formula & symmetry & case & theory & remark & result \\
\hline
chalcopyrite AgGaTe$_{2}$ & - & -0.5% uniaxial strain parallel to [110] & CHGNet 0.3.0 (machine-learned potential) & doubtful: it relaxed to a cell whose proportions differ from the given one's by over 8% & E$_{strained}$ − E$_{unstrained}$ 0.001 meV/atom; tension-positive uniaxial stress -0.055 GPa \\
KSbI4 & C2/m & - & HSE06+D3(BJ) & - & calculated E$_{g}$^dir 2.250 eV; orientationally averaged effective hole mass (harmonic average) 0.509 m0 \\
YAu4Hg2 & I4/mmm & - & MS2 & - & cell volume per atom 20 Å3/atom \\
Fe$_{2}$Rh$_{5}$Cu & I4/mmm, #139 & - & LDA & - & net spin moment 0.0 μB/atom \\